Calculated properties

Formula & System & Theory & Remark & Result \\
\hline
gaseous BCl(PH3) & name: chloro(phosphine)boron & ωB97X-D3(BJ) & a ground state's spin is unsure; the neutral has a lower form & zero-point energy 0.760 eV; lowest harmonic wavenumber 57 cm-1; highest harmonic wavenumber 2480 cm-1 \\
gaseous SbH2(NHMe)⁻ & doublet, anion of: dihydrido(methylamido)antimony & ωB97X-D3(BJ) & the ion is at best metastable & zero-point energy 1.742 eV \\
gaseous GaCl2(NEtMe) & name: dichloro(ethylmethylamido)gallium & ωB97X-D3(BJ) & - & zero-point energy 3.108 eV \\
gaseous TaCl5(C2H4)⁺ & doublet, rearranged, cation of: pentachloro(ethylene)tantalum & ωB97X-D3(BJ) & - & zero-point energy 1.625 eV \\
gaseous Ta(NtBu)(NEt2)3⁻ & doublet, anion of: (tert-butylimido)tris(diethylamido)tantalum (TBTDET) & ωB97X-D3(BJ) & the ion is at best metastable & zero-point energy 14.741 eV \\
gaseous As(vinyl)3 & name: trivinylarsine & ωB97X-D3(BJ) & - & zero-point energy 3.496 eV \\
gaseous RuH2(CO)4 & name: tetracarbonyldihydridoruthenium & ωB97X-D3(BJ) & - & zero-point energy 1.348 eV \\
gaseous HNO3 & name: nitric acid & ωB97X-D3(BJ) & - & zero-point energy 0.739 eV; lowest harmonic wavenumber 500 cm-1; highest harmonic wavenumber 3768 cm-1 \\
gaseous PbF4⁺ & doublet, cation of: lead tetrafluoride & ωB97X-D3(BJ) & - & zero-point energy 0.179 eV; lowest harmonic wavenumber 84 cm-1; highest harmonic wavenumber 695 cm-1 \\
gaseous Ti(NEt2) & name: (diethylamido)titanium & ωB97X-D3(BJ) & a ground state's spin is unsure & zero-point energy 3.765 eV \\
gaseous SiFI⁺ & doublet, cation of: fluoroiodosilylene & ωB97X-D3(BJ) & - & zero-point energy 0.098 eV \\
gaseous Ta(OEt)3 & name: triethoxotantalum & ωB97X-D3(BJ) & - & zero-point energy 5.757 eV \\
gaseous AlMe(nBu) & name: butyl(methyl)aluminium & ωB97X-D3(BJ) & - & zero-point energy 4.301 eV \\
gaseous TeMe(vinyl)⁻ & doublet, in loosely held pieces, anion of: methyl(vinyl)tellurium & ωB97X-D3(BJ) & the ion is at best metastable & zero-point energy 1.966 eV \\
gaseous NO3⁺ & triplet, in loosely held pieces, cation of: the neutral radical of the nitrato ligand & ωB97X-D3(BJ) & - & zero-point energy 0.344 eV \\
gaseous CuBr2⁻ & singlet, anion of: copper dibromide & ωB97X-D3(BJ) & - & zero-point energy 0.041 eV \\
gaseous Mn(CO)2⁺ & quintet, cation of: dicarbonylmanganese & ωB97X-D3(BJ) & - & zero-point energy 0.407 eV; lowest harmonic wavenumber 54 cm-1; highest harmonic wavenumber 2309 cm-1 \\
gaseous Sn(OEt) & name: ethoxotin & ωB97X-D3(BJ) & - & zero-point energy 1.900 eV \\
gaseous CoOBr⁺ & quartet, rearranged, cation of: bromooxocobalt & ωB97X-D3(BJ) & - & zero-point energy 0.090 eV \\
gaseous HCO⁻ & singlet, anion of: formyl radical & ωB97X-D3(BJ) & - & zero-point energy 0.285 eV \\
gaseous H2CS⁺ & doublet, cation of: thioformaldehyde & ωB97X-D3(BJ) & - & zero-point energy 0.653 eV \\
gaseous Sn(vinyl) & name: vinyltin & ωB97X-D3(BJ) & - & zero-point energy 1.094 eV; highest harmonic wavenumber 3192 cm-1 \\
gaseous HfF3(NMe2) & name: (dimethylamido)trifluorohafnium & ωB97X-D3(BJ) & - & zero-point energy 2.389 eV \\
gaseous MoO2Cl(NMe2)⁻ & doublet, anion of: chloro(dimethylamido)dioxomolybdenum & ωB97X-D3(BJ) & - & zero-point energy 2.412 eV \\